Computed values

We ran r²SCAN+rVV10 on the band of the bend of OH bonded to Si (the highest in wavenumber of 3 such; one mode per cell) at the reacting site after the step Hf-O-H* + ZnEt2 → Hf-O-ZnEt* + C2H6 (earlier: HfCl4 binds at O-H and loses Cl as HCl, then H2O replaces the grafted group's Cl with OH, releasing HCl (three times)) on SiO$_2$(101) (α-cristobalite, 4.9 single silanols/nm²) (A$_{cell}$ = 1.6 nm²) (remark: such values missed their lab check in r2SCAN+rVV10; the product may have lower forms) and found that its harmonic frequency ω is 1085 cm^-1 and its ω$_{harm}$ (D in place of H) is 798 cm^-1.
We ran r2SCAN on a pair made of an interstitial H atom and Zn at the Cu position in cuprite (Cu$_2$O) (charge state 0) (remark: such values missed their lab check, which had only other elements) and found that its ΔE$_B$(Cu 2p) relative to the perfect crystal (initial state, mean of 3 atoms 2.3 Å from the defect centre) is -0.36 eV, its mean Cu 2p BE shift vs. defect-free bulk in the initial-state approximation (2 atoms 3.2 Å from the defect centre, lower-valued of 2 groups at this distance) is 0.04 eV, its initial-state Cu 2p core-level binding energy shift relative to the pristine crystal, averaged over 2 atoms at 3.2 Å from the defect center (higher value of 2 inequivalent site types at that distance) is 0.16 eV and its defect-induced change in the 2p binding energy of one copper atom 3.4 Å from the center of the defect (initial-state model, relative to the perfect crystal) is 0.03 eV.
When an O atom (neighbours Zn at 1.92 Å (which has 4 O), Ga at 1.96 Å (5 O), Zn at 2.05 Å (4 O), Zn at 2.11 Å (4 O)) in a-GaZnO (Ga:Zn = 1:5) (non-defective cell, melt-quench realization 6, spectrum broadened by 1 eV, photon energies calibrated using the experimental ZnO peak) is calculated with LAK with a full core hole on r²SCAN geometries (remark: not checked against measurements; a learned potential made the glass), the peak absorption cross section at the oxygen K edge (1st peak out of 4) is 1.02 Mb, the O K-edge absorption cross section at the 2nd of 4 peaks is 0.77 Mb, the photoabsorption cross-section σ at the 3rd of 4 O K-edge peaks is 0.31 Mb and the σ$_{abs}$ at the 4th of 4 O K-edge maxima is 0.42 Mb.
We ran LAK on r²SCAN geometries on an O atom (bonded to 3 In and 1 Zn; 3.70 Å from the defect) at an O vacancy holding one H (charge +1; as H on metal; the missing O was bonded to 3 In and 1 Ga; nearest metals In at 2.3 Å, In at 2.4 Å, Ga at 2.4 Å, In at 2.5 Å and Ga at 2.8 Å) in amorphous In-Ga-Zn oxide (In:Ga:Zn = 2:3:1) (remark: such values missed their lab check; a learned potential made the glass) and found that its ¹⁷O quadrupole coupling C_Q (eQV_zz/h) is -1.25 MHz.
We ran r²SCAN on HSE06 geometries on Hf on Al's site next to a vacancy of Al in α-Al2O3 in R-3c (charge +1, spin 3/2, about C1 symmetry, nucleus: O with 4 Al at 1.85 to 2.09 Å, 2.31 Å from the atom with the most spin) (remark: the ground state is unsure) and found that its ¹⁷O nuclear quadrupole coupling e²Qq/h is 3.37 MHz and its spin density integrated over the atom's Voronoi cell is 0.144 electrons.
We ran r2SCAN on a Ga atom (bonded to 4 O; 3.84 Å from the defect) at interstitial H (charge -1; as a hydroxyl; nearest metals Ga at 2.4 Å, Ga at 2.6 Å, Ga at 2.9 Å, Zn at 3.0 Å and Ga at 3.1 Å) in a-GaZnO (Ga:Zn = 2:1) (remark: not checked against measurements; a learned potential made the glass; metals trap two of the electrons; without the cell's charged background, about 0.2 eV higher per unit of positive charge; with the core hole its sign may differ) and found that its initial-state Ga 1s binding energy relative to the average for gallium in the defect-free film is 0.12 eV and its initial-state Ga 1s core-level binding energy shift relative to the same atom in the defect-free structure is -0.20 eV.
When CH$_3$ adsorbed on Ni-terminated δ-Ni$_2$Si(100) (axes b < a < c) precovered with 5.7 CO per nm² (lateral cell area: 1.05 nm²) is calculated with rev-vdW-DF2 (remark: this method missed its lab check on clean surfaces), the chemisorption or physisorption energy (negative if bound) is -2.10 eV and the shift in adsorption energy vs. the clean surface (positive if weaker) is 0.08 eV.
We ran HISS on a near-interface Si dangling bond (back bonds to two Si, one O) with Br added, HfO$_2$/SiO$_2$ on Si(001) (depth 0.5 Å in the Si, lower (001) face against SiO$_2$, interface 4) (remark: one site in one model; the site was built around H, so may be tight; a lower structure may be missing; its depth differs with its charge; not checked against measurements) and found that its binding energy E$_b$ referenced to an isolated Br atom, positive for a bound state, with the defect charge unchanged at 0 is 3.73 eV, its Br detachment energy to a free atom (electron chemical potential at the Si valence band top, positive if bound) is 3.38 eV, its Br detachment energy to a free atom (electron chemical potential at Si midgap, positive if bound) is 3.73 eV and its binding energy relative to an isolated Br atom with the Fermi level at the Si conduction band minimum (positive = bound) is 3.73 eV.
We ran RPBE on rescaled r²SCAN geometries on (100) cleavage through a layer of substitutional Si on Mo sites in Mo in Im-3m (Si areal density 2.52 nm⁻², i.e. 1 per 4 in-plane primitive cells, uncharged cell, interlayer spacing 1.58 Å at the cut) (remark: the same calculation in r2SCAN missed its lab check; may be of another magnetic state) and found that its E$_{seg}$ per Si atom (bulk → relaxed cleavage surface, negative values weaken cohesion) is -1.23 eV and its relative shift of the relaxed separation work from the pure-crystal value is -8.2 %.
When an interstitial Co atom in Al$_7$BN$_8$ in Cm (alloy with ordered site occupancies) is calculated with r2SCAN, the Bader charge of the Co atom in charge state +3 is 0.95 e, the Bader charge of the Co atom in charge state +1 is 0.58 e, the Bader charge of the Co atom in charge state 0 is 0.22 e and the Bader charge of the Co atom in charge state -1 is -0.25 e.
When an N atom (bonded to 2 C and Zr; one of 2 alike) of intact adsorbed Zr(NMe2)4 on hydroxyl-covered monoclinic ZrO$_2$(-111) with a bridging OH density of 4.5 × 10¹⁴ cm⁻² (at a coverage of 0.75/nm²) is calculated with r²SCAN ΔSCF on r²SCAN+rVV10 geometries (remark: its lab check passed, but had no case like this; a bond of the surface opens), the binding energy E$_b$ of the nitrogen 1s level with respect to the vacuum level of the surface without adsorbates (calibrated to one measured line) is 402.26 eV.
We ran r2SCAN on an O atom (bonded to 2 In, 1 Ga and 1 Zn; to 2 In and 1 Zn without the defect; 2.64 Å from the defect) at an O vacancy with one H 2.9 Å away (charge -1; as H on metal; the missing O was bonded to 2 Ga and 1 Zn; the metals nearest to the vacant site are In at 2.1 Å, In at 2.1 Å, Zn at 2.2 Å, Zn at 3.3 Å and Ga at 3.4 Å) in amorphous 2:1:2 indium-gallium-zinc oxide (remark: not checked against measurements; a learned potential made the glass; it may ionize in a larger cell; metals trap two of the electrons, and in HSE06 such forms are almost never as stable as charge +1; includes a lasting rearrangement of the glass; without the cell's charged background, about 0.2 eV higher per unit of positive charge; with the core hole its sign may differ) and found that its initial-state O 1s binding energy relative to the average for oxygen in the defect-free film is 0.04 eV and its initial-state O 1s core-level binding energy shift relative to the same atom in the defect-free structure is 0.93 eV.
When the cleavage of the Si–O bond in the Zr silicate model cluster SiF$_3$-OZr(OH)$_3$ by aqueous OH⁻ (3 added explicit waters, c(etchant) = 1 mol/L, along the associative path) is calculated with ωB97M-V/C-PCM//B3LYP-D4 (remark: this method missed its lab check; includes the metal's uptake of water; the metal may hold too few waters; forms with a further bridge, which can be much lower, were left out), the G$_{rel}$ of the reactant complex (RC) at 25 °C, with the infinitely separated reactants set to zero is -112.8 kJ/mol, the Gibbs energy of activation for TS1 measured from the separated reactants (Si-O formation and H transfer, 25 °C) is -88.3 kJ/mol, the free-energy difference at 25 °C (first intermediate, an adduct, minus separated reactants) is -129.0 kJ/mol, the ΔG(TS2, 2 H transfers) vs. separated reactants at 25 °C is -84.2 kJ/mol, the G(INT2, adduct) − G(separated reactants) at 25 °C is -104.3 kJ/mol and the Gibbs energy at 25 °C of the third activated complex (formation of the Si–O bond and transfer of hydrogen) taking the separated reactants as zero is -83.0 kJ/mol.
When a Ga atom (bonded to 5 O at 1.86 to 2.09 Å) in a-InGaO (In:Ga = 1:2) (pristine, quenched model 8) is calculated with LAK on r²SCAN geometries (remark: such values missed their lab check; a learned potential made the glass), the ⁷¹Ga quadrupolar coupling constant C_Q is 12.5 MHz.
We ran RPBE//r²SCAN+rVV10 on the reaction O(surface) + 2 HCl(g) → 2 Cl(surface) + H2O(g) on originally bare rutile-type GeO$_2$(110) slab with 1.9 O nm⁻² removed and 2 Cl added in place of each (A = 1.07 nm² per surface cell) (remark: not checked against measurements; sensitive to the slab's thickness) and found that its average reaction energy from zero to this coverage is -0.42 eV and its incremental reaction energy, averaged from 0.9 per nm² up to this coverage is -0.40 eV.
When Ru(CO)$_5$ on CO/Ru(0001) at a precoverage of 7.5 CO/nm² (lateral cell area: 1.59 nm²) is calculated with optB88-vdW//rev-vdW-DF2 (remark: the same calculation in rev-vdW-DF2 missed its lab check on clean surfaces; a ligand is bound by another atom than usual; an adsorbed state may be short-lived; it may split as it lands), the shift in adsorption energy vs. the clean surface (positive if weaker) is 0.99 eV.
We ran HSE06 on a pair made of a vacancy on the As sublattice and Be at the Ga position in GaAs (charge -1, spin 1/2, about Cs symmetry, nucleus: Ga with 3 As at 2.51 to 2.64 Å and 1 Ga at 2.85 Å, 3.55 Å from the atom with the most spin, mean of 2 alike) (remark: this charge is never the stable one; the isotropic part lacks core polarization) and found that its A$_{iso}$(⁶⁹Ga) is 225 MHz and its axial hyperfine coupling constant b of ⁶⁹Ga (with A∥ = a + 2b) is 8.69 MHz.
We ran ωB97M-V/SMD//B3LYP-D4 on the aqueous reaction S(O)2(OH)(OOH) + H16OSi10 (SMILES O[Si]12[SiH2][SiH]3[SiH2][SiH]([SiH2][SiH]([SiH2]3)[SiH2]1)[SiH2]2) → H2SO4 + H16O2Si10 (SMILES O[Si]12O[SiH2][SiH]3[SiH2][SiH]([SiH2][SiH]([SiH2]3)[SiH2]1)[SiH2]2) (1 molar in pure water, molecules treated as undissociated, explicit solvent omitted) (remark: checked against only a few measurements) and found that its ΔG$_{rxn}$ at 25 °C is -521.4 kJ/mol and its change in electronic energy on reaction is -525.4 kJ/mol.
We ran G0W0@ωB97X-D3(BJ)//ωB97X-D3(BJ) on gaseous GeMe3(OiPr) (name: isopropoxytrimethylgermane) (remark: not checked against measurements) and found that its ionization energy of occupied level 13, counted from the highest, degenerate levels grouped is 22.2 eV, its ionization energy of occupied level 14, counted from the highest, degenerate levels grouped is 23.0 eV, its ionization energy of occupied level 15, counted from the highest, degenerate levels grouped is 24.3 eV and its ionization energy of occupied level 16, counted from the highest, degenerate levels grouped is 30.0 eV.
When an unsupported (0001) film with a thickness of 2.32 nm, made of Ti in P6$_3$/mmc (10-layer slab) is calculated with r2SCAN (remark: this method missed its lab check on elements' work functions; magnetic here, unlike the bulk, perhaps spuriously), the workfunction ϕ is 3.99 eV.
When an O atom (bonded to 3 Ga; 2.90 Å from the defect) at an O vacancy (charge +2; the missing O was bonded to 3 Ga; nearest metals Ga at 1.9 Å, Ga at 2.6 Å, Ga at 2.8 Å, Ga at 3.0 Å and Ga at 3.0 Å) in amorphous Ga-Zn oxide (Ga:Zn = 5:1) is calculated with r2SCAN (remark: not checked against measurements; a learned potential made the glass; includes a lasting rearrangement of the glass; without the cell's charged background, about 0.2 eV higher per unit of positive charge; with the core hole its sign may differ), the initial-state O 1s binding energy relative to the average for oxygen in the defect-free film is 0.17 eV and the initial-state O 1s core-level binding energy shift relative to the same atom in the defect-free structure is 0.20 eV.
When the reaction Ti(N(CH3)2)(NH3)(Cp)* → Ti(N(CH3)2)(Cp)* + NH3* on N/Ti-terminated TiN(100) is calculated with r²SCAN+rVV10//rev-vdW-DF2 (remark: this method puts whole depositions too far uphill), the reaction energy relative to isolated adsorbed species, without coadsorbate interactions is -0.37 eV.
We ran DD-r²SCAN on a pair made of Mg at the Al position and F at the O position in rhombohedral LaAlO$_3$ in R-3c (most stable geometry for each charge state) (remark: rough, as the host's stress is far from linear; not checked against measurements) and found that its pressure coefficient of the (+1/0) charge transition level with respect to the valence band edge is -5 meV/GPa and its rate of change with pressure of E$_C$ − E$_T$ for the (+1/0) level is -3 meV/GPa.
When the ScI$_2$* + H* → ScI* + HI* step on Sc/Si-terminated ScSi(010) in the c < a < b axis setting is calculated with rev-vdW-DF2 (remark: this method missed its lab check; close to its periodic image, so may depend on the cell's size; a lower minimum lies just before the saddle; no saddle, and the path may rise further; the top lies below the separated reactants or products), the maximum energy along the proposed reaction path, relative to the separately adsorbed reactants is 2.46 eV.
When an O atom (bonded to 1 Ga and 2 Zn; 3.27 Å from the defect) at an O vacancy (charge +2; the missing O was bonded to 3 Ga; nearest metals Ga at 1.8 Å, Ga at 1.8 Å, Ga at 2.3 Å, Zn at 3.3 Å and Zn at 3.4 Å) in a-GaZnO (Ga:Zn = 1:1) is calculated with r2SCAN (remark: such values missed their lab check; a learned potential made the glass; includes a lasting rearrangement of the glass), the ¹⁷O quadrupole coupling C_Q (eQV_zz/h) is 4.37 MHz and the quadrupolar asymmetry is 0.23.
When a 6-atom Cu cluster on Si(100)-(2×1), with one Cl on each dimer atom (lowest form found, unreacted with the surface) is calculated with r²SCAN+rVV10 (remark: this method missed its lab check; an atom lies within the surface; includes the cost of raising sunken adatoms to the surface; a larger cell may hold a lower, longer shape; rests on an intact structure that is metastable against reacting with the surface), the −E$_{form}$ per atom of the adsorbed cluster, relative to isolated adatoms (positive = stable) is 0.55 eV and the energy cost of splitting off one atom as an isolated adatom is 0.59 eV.
When the decomposition of surface-bound SiH$_4$ to surface-bound SiH$_3$ and H on Rh(211) with 5.6 coadsorbed Cl atoms per nm² (lateral cell area: 1.07 nm²) is calculated with harmonic transition-state theory on rev-vdW-DF2 (remark: this method missed its lab check on clean surfaces' barriers; an adsorbed state may be short-lived; no saddle, as the path falls straight to the products), the log10 of the backward rate constant in site⁻¹ s⁻¹ at 300 °C and unit coverages is -7.1.
We ran r²SCAN+rVV10 on a zero-bias junction of FE Hf$_{0.5}$Zr$_{0.5}$O$_2$(001) (Pca2_1) with N-terminated TiN(111) on both sides (8 cation planes thick, ordered alloy, rock-salt TiN strained to fit the film, abrupt single-domain model, polarization counted from cubic fluorite, with 1/2 H added for each outermost cation at its top interface, polarized toward the top interface, planes counted from the interface that the polarization points away from) (remark: not checked against measurements; an electrode reconstructed) and found that its cation–anion polar displacement along the film normal in cation plane 2 is 0.34 Å, its cation–anion polar displacement along the film normal in cation plane 3 is 0.34 Å, its cation–anion polar displacement along the film normal in cation plane 4 is 0.35 Å, its cation–anion polar displacement along the film normal in cation plane 5 is 0.35 Å, its cation–anion polar displacement along the film normal in cation plane 6 is 0.37 Å and its cation–anion polar displacement along the film normal in cation plane 7 is 0.38 Å.
We ran ωB97M-V//ωB97X-D3(BJ) on a ligand-transfer intermediate in the gas-phase reaction ScBr$_3$ + TiCl$_4$ → ScBr$_2$Cl + TiBrCl$_3$ (S = 0, new bonds formed and old bonds not yet broken) (remark: not checked against measurements) and found that its H − H(separated reactants) at 298 K is -74.3 kJ/mol.
When the etch reaction AgCl(s) + HCOOH(g) → Ag(HCOO)(g) + HCl(g) of crystalline AgCl in Fm-3m is calculated with r²SCAN+rVV10, the total reaction energy per atom removed is 3.06 eV.
When the breaking of the Si-N bond by H$_2$F$_3$⁻(aq) in SiN_x modeled as the cluster Si(NHSiH$_3$)F$_2$-NHSiH$_3$ (3 added explicit waters, c(etchant) = 1 mol/L, along the associative path) is calculated with LC-ωPBE-D3(BJ)/SMD//B3LYP-D4 (remark: this method missed its lab check; rough, as its top isn't a saddle; ωB97M-V's Si-N barriers are far below those from measured etch rates), the ΔG‡ at 25 °C (maximum rise in G from the reactants or any prior minimum) is 59.8 kJ/mol and the log10(k$_{Eyring}$/s⁻¹) per bond at 25 °C with 1 mol/L etchant is 2.3.
We ran LAK on r²SCAN geometries on an O atom (bonded to 1 Ga and 3 Zn; 2.99 Å from the defect) at an O vacancy holding two H (charge 0; as two H on metals; the missing O was bonded to 1 Ga and 3 Zn; nearest metals Ga at 1.7 Å, Zn at 2.2 Å, Zn at 2.4 Å, Zn at 2.5 Å and Zn at 3.3 Å) in a-GaZnO (Ga:Zn = 1:2) (remark: such values missed their lab check; a learned potential made the glass; includes a lasting rearrangement of the glass) and found that its ¹⁷O quadrupole coupling C_Q (eQV_zz/h) is -3.51 MHz.